crystal & space group & method & d(log moment)/d(log volume) & bulk modulus [GPa] \\
\hline
Ca3MnN4 & Pmn21 & r2SCAN & 0.54 & 90.5 \\
TaCoRh2 & P4/mmm & r2SCAN & 1.33 & 247 \\